Calculated properties

Crystal; Symmetry; System; Method; Remark; Result
MgGeZnSe₃; #156; at 0.5 GPa; r2SCANh; -; calculated smallest valence-to-conduction band gap at the same k-point 1.791 eV
Ni₄In₃Co; #123; -; SCAN+rVV10; -; magnetization M 0.3 μ_B/atom
C₇H₃F₂As; #11; at 4 GPa; TASK; -; calculated smallest valence-to-conduction band gap at the same k-point 2.692 eV
C26H10N4Se4; P-1; -; r2SCAN+D3(BJ); doubtful; me* 1.53 m0
PdCoFe₂; #139; -; PET-OMat-S (machine-learned potential); -; atomic volume 13 A^3/atom
Pb7Se3Te4; R-3m; +1.6% uniaxial strain along [0001], other dimensions held; DFT (r2SCAN); -; "orientationally averaged effective hole mass (harmonic average) 0.142 m0; strain energy 1.649 meV per atom; applied uniaxial stress (σ > 0 for tension) 1.048 GPa"
La2Ni2O5; C2/c; at 4 GPa; hybrid DFT (HSE06); -; magnetization M 0.2 μ_B/atom
ZnNi₃Mn₂; #164; -; DFT (PBEsol); -; magnetization M 1.4 μ_B/atom